First-principles data

formula, system, functional, remark, "infrared intensity (per cell, summed over both in-plane directions) [km/mol]"
amorphous SiO2 with 4.1 OH/nm², "band of the Si-O stretch of OH bonded to Hf and Si (one mode per cell) at the reacting site before the step (O)2HfCl2* + H2O → (O)2HfCl(OH)* + HCl (earlier: HfCl4 binds at O-H and loses Cl as HCl, then the grafted group loses Cl as HCl to another O-H), in-plane cell area of 1.5 nm²", DFT (PBEsol), "not checked against measurements; one small patch, and a learned potential made the glass; rough, from few k-points", 360